Computed values

In₄CuNi₂ (I4/mmm)
functional: DFT-PBEsol
bulk elastic modulus: 106 GPa

AlCo₂Si (Fm3̄m)
functional: vdW-DF2
ΔE_f: -0.4 eV per atom

Ca₂C₄N₄SeS₃ (P1)
functional: DFT-HSE06
mean nearest-neighbour distance of Se: 1.775 Å

Na3TaS2Se2 (Fmm2)
functional: DFT-HSE06
ρ_calc: 3.916 g/cm³
mean nearest-neighbor separation: 2.550 Å
unit-cell edge length a: 9.597 Å
lattice parameter b: 11.04 Å
lattice parameter c: 7.557 Å
mean distance between the tantalum site and the 4 closest atoms: 2.341 Å

NbTiHf₂N₄ (P3m1)
functional: MACE-MPA-0 (machine-learned potential)
ΔE_f: -1.6 eV per atom

In₃TeS₂ (C2/m)
functional: DFT (LDA)
CBM effective mass: 0.10 m_e

Al₃Mg₃Sb₃SO₂ (Cm)
functional: SevenNet-l3i5 (machine-learned potential)
G_H: 13.25 GPa
Young's modulus (Voigt–Reuss–Hill average): 36.26 GPa
Hill-averaged Poisson ratio: 0.368
longitudinal sound velocity v_l (polycrystalline): 4.177 km/s
isotropic aggregate V_S: 1.908 km/s
Θ_D (elastic): 227.9 K

CdAu₂Sr (R3̄m), same cell size and shape as SrAu₂In
functional: DFT-PBEsol
remark: doubtful
intraband plasma energy for polarisation parallel to the c axis: 3.778 eV
ρλ along the c-axis: 28.04 10⁻¹⁶ Ω m²

AgAlSeS (P3m1)
functional: DFT-PBEsol
volume per atom: 19 A^3/atom

Ga2Al4AsSb5 (P3m1)
functional: DFT-HSE06
ΔE_f: -0.3 eV per atom

SnAl₂Pd₉ (P3̄m1)
functional: DFT-r2SCAN
density of electronic states g(E) within roughly 0.4 eV on either side of the Fermi level: 0.637 states/eV per atom
highest Γ-point phonon frequency of the simulation cell: 231.7 cm⁻¹

Y₄SrBaO₈ (F4̄3m)
functional: DFT (LDA)
ΔE_f: -3.7 eV per atom